{"formula": "Ag2Cu5", "sg": "I4/mmm", "xc": "EAM (force field)", "remark": "without LO-TO splitting", "highest phonon wavenumber at q = 0 (without LO–TO splitting) [cm-1]": 236}
{"formula": "AgScSe2", "sg": "R-3m", "xc": "MACE-MPA-0 (machine-learned potential)", "remark": "without LO-TO splitting", "highest phonon wavenumber at q = 0 (without LO–TO splitting) [cm-1]": 227}
{"formula": "GaTeS", "sg": "Cmcm", "case": "under 4.5 GPa", "xc": "MACE-MPA-0 (machine-learned potential)", "remark": "without LO-TO splitting", "highest phonon wavenumber at q = 0 (without LO–TO splitting) [cm-1]": 260}
{"formula": "Ruddlesden-Popper Ba2ZrO4", "sg": "I4/mmm", "case": "under 6 GPa", "xc": "r²SCAN+D3(BJ)", "remark": "without LO-TO splitting", "highest phonon wavenumber at q = 0 (without LO–TO splitting) [cm-1]": 574}
{"formula": "wolframite-type MgMoO4", "case": "under 2 GPa", "xc": "r²SCAN+D3(BJ)", "remark": "without LO-TO splitting", "highest phonon wavenumber at q = 0 (without LO–TO splitting) [cm-1]": 917}
{"formula": "ordered Cd0.875Zn0.125Se", "sg": "P3m1", "xc": "Stillinger-Weber (force field)", "remark": "without LO-TO splitting", "highest phonon wavenumber at q = 0 (without LO–TO splitting) [cm-1]": 308}
{"formula": "LiRuF6", "sg": "R-3", "xc": "DFT-HSE06", "remark": "without LO-TO splitting", "highest phonon wavenumber at q = 0 (without LO–TO splitting) [cm-1]": 690}
{"formula": "ordered AuIn0.5Al0.5SSe", "sg": "P1", "xc": "HISS", "remark": "without LO-TO splitting", "highest phonon wavenumber at q = 0 (without LO–TO splitting) [cm-1]": 426}
{"formula": "Y2GeS", "sg": "R-3m", "xc": "PET-OMat-S (machine-learned potential)", "remark": "without LO-TO splitting", "highest phonon wavenumber at q = 0 (without LO–TO splitting) [cm-1]": 234}
{"formula": "KAuCl2", "sg": "R-3m", "xc": "PBEsol+D3(BJ)", "remark": "doubtful: it relaxed to a cell whose proportions differ from the given one's by over 8%; without LO-TO splitting", "highest phonon wavenumber at q = 0 (without LO–TO splitting) [cm-1]": 340}
{"formula": "ordered PbS0.25Se0.5Te0.25", "sg": "R3m", "xc": "GFN1-xTB (tight binding)", "remark": "without LO-TO splitting", "highest phonon wavenumber at q = 0 (without LO–TO splitting) [cm-1]": 269}
{"formula": "ordered Mg0.5Cd0.5GeAs2", "sg": "I-4", "xc": "PBE0", "remark": "without LO-TO splitting", "highest phonon wavenumber at q = 0 (without LO–TO splitting) [cm-1]": 295}
{"formula": "InGa5P5Sb", "sg": "P3m1", "case": "ε_biax = +1.2% in the (0001) plane", "xc": "DFT-r2SCAN", "remark": "without LO-TO splitting", "highest phonon wavenumber at q = 0 (without LO–TO splitting) [cm-1]": 372}
{"formula": "CuAg4Sn", "sg": "C2/m", "xc": "DFT-PBEsol", "remark": "without LO-TO splitting", "highest phonon wavenumber at q = 0 (without LO–TO splitting) [cm-1]": 181}
{"formula": "In4Al2N3P3", "sg": "C222", "xc": "DFT-PBEsol", "remark": "without LO-TO splitting", "highest phonon wavenumber at q = 0 (without LO–TO splitting) [cm-1]": 559}
{"formula": "Tl4As3Bi", "sg": "P-43m", "xc": "DFT-PBEsol", "remark": "without LO-TO splitting", "highest phonon wavenumber at q = 0 (without LO–TO splitting) [cm-1]": 170}
{"formula": "ordered AlAs0.25Sb0.75", "sg": "P-4m2", "xc": "DFT-PBEsol", "remark": "without LO-TO splitting", "highest phonon wavenumber at q = 0 (without LO–TO splitting) [cm-1]": 345}
{"formula": "Cu2MgSiS3Te", "sg": "Cm", "xc": "DFT-r2SCAN", "remark": "without LO-TO splitting", "highest phonon wavenumber at q = 0 (without LO–TO splitting) [cm-1]": 483}
{"formula": "Sc2HfRu3Si3", "sg": "Amm2", "xc": "DFT-PBEsol", "remark": "without LO-TO splitting", "highest phonon wavenumber at q = 0 (without LO–TO splitting) [cm-1]": 412}
{"formula": "ZrPtSn", "sg": "P-62m", "xc": "DFT-r2SCAN", "remark": "without LO-TO splitting", "highest phonon wavenumber at q = 0 (without LO–TO splitting) [cm-1]": 202}
{"formula": "Zn3BN3", "sg": "P4/mmm", "xc": "DFT-PBEsol", "remark": "without LO-TO splitting", "highest phonon wavenumber at q = 0 (without LO–TO splitting) [cm-1]": 1717}
{"formula": "RbBrF2", "sg": "P63/mmc", "case": "+1.5% [0001]/[1-100] shear strain", "xc": "DFT-PBEsol", "remark": "without LO-TO splitting", "highest phonon wavenumber at q = 0 (without LO–TO splitting) [cm-1]": 507}
{"formula": "In4As3Bi", "sg": "P-43m", "xc": "MACE-MPA-0 (machine-learned potential)", "remark": "without LO-TO splitting", "highest phonon wavenumber at q = 0 (without LO–TO splitting) [cm-1]": 192}
{"formula": "Cu2ScAlSe4", "sg": "I-42m", "case": "ε_biax = +1% in the (001) plane", "xc": "DFT-PBEsol", "remark": "without LO-TO splitting", "highest phonon wavenumber at q = 0 (without LO–TO splitting) [cm-1]": 343}
{"formula": "B20 PtAl", "sg": "P213", "case": "+0.75% shear strain between [110] and [001]", "xc": "DFT-PBEsol", "remark": "without LO-TO splitting", "highest phonon wavenumber at q = 0 (without LO–TO splitting) [cm-1]": 346}
{"formula": "Mg2H2O3", "sg": "P-3m1", "case": "-1% uniaxial strain parallel to [11-20]", "xc": "PET-OMAD-S+D3(BJ) (machine-learned potential)", "remark": "without LO-TO splitting", "highest phonon wavenumber at q = 0 (without LO–TO splitting) [cm-1]": 3742}
{"formula": "InFeB2O6", "sg": "R-3", "case": "+1% uniaxial strain parallel to [11-20]", "xc": "DFT-r2SCAN", "remark": "not the ground state; without LO-TO splitting", "highest phonon wavenumber at q = 0 (without LO–TO splitting) [cm-1]": 1227}
{"formula": "Na4ZnAs2", "sg": "R-3m", "case": "-2.4% biaxial strain in the (0001) plane, other dimensions held", "xc": "DFT-HSE06", "remark": "without LO-TO splitting", "highest phonon wavenumber at q = 0 (without LO–TO splitting) [cm-1]": 333}
{"formula": "Sc3As2S", "sg": "Immm", "case": "-1% biaxial strain in the (100) plane", "xc": "DFT-r2SCAN", "remark": "without LO-TO splitting", "highest phonon wavenumber at q = 0 (without LO–TO splitting) [cm-1]": 289}
{"formula": "Heusler MnCo2Ti", "xc": "PET-OMat-S (machine-learned potential)", "remark": "without LO-TO splitting", "highest phonon wavenumber at q = 0 (without LO–TO splitting) [cm-1]": 253}
{"formula": "ordered Cd0.8Zn0.2Se0.2Te0.8", "sg": "I-4m2", "xc": "Stillinger-Weber (force field)", "remark": "without LO-TO splitting", "highest phonon wavenumber at q = 0 (without LO–TO splitting) [cm-1]": 260}
{"formula": "BaVNiP2", "sg": "I-4m2", "case": "ε_biax = +1.6% in the (110) plane", "xc": "DFT-PBEsol", "remark": "without LO-TO splitting", "highest phonon wavenumber at q = 0 (without LO–TO splitting) [cm-1]": 413}